Calculations on OH adsorbed on fluorinated monoclinic ZrO2(001), with 7.5 bridging F per nm² (coverage 0.93 per nm², intact) with r2SCAN+rVV10 yield a surface deformation energy of 0.29 eV, an adsorbate deformation energy of 0.01 eV, an adsorbate-surface interaction energy relative to the deformed fragments of -1.56 eV, a nonlocal dispersion contribution to the adsorption energy of -0.12 eV, a ΔZPE_ads of 0.11 eV and a harmonic wavenumber of the highest-frequency adsorbate mode of 3770 cm⁻¹. With r2SCAN+rVV10, we obtain for EtOH adsorbed on GaN(10-10), with one OH on each top Ga and one H on each top N (coverage 1.01 × 10¹⁴ cm⁻², molecular state) a surface deformation energy of 0.29 eV, an adsorbate deformation energy of 0.06 eV, an adsorbate-surface interaction energy relative to the deformed fragments of -1.16 eV and a nonlocal dispersion contribution to the adsorption energy of -0.23 eV. With r2SCAN+rVV10, we obtain for AlEt3 adsorbed on bare Al(111) (coverage 0.91 per nm², intact) a surface deformation energy of 0.01 eV, an adsorbate deformation energy of 0.57 eV, an adsorbate-surface interaction energy relative to the deformed fragments of -1.42 eV and a nonlocal dispersion contribution to the adsorption energy of -0.49 eV. With r2SCAN+rVV10, we obtain for pyridine adsorbed on Ge(111), with one H on each top Ge atom (coverage 0.80 × 10¹⁴ cm⁻², molecular state) a surface deformation energy of 0.01 eV, an adsorbate deformation energy of 0.00 eV, an adsorbate-surface interaction energy relative to the deformed fragments of -0.31 eV and a nonlocal dispersion contribution to the adsorption energy of -0.23 eV.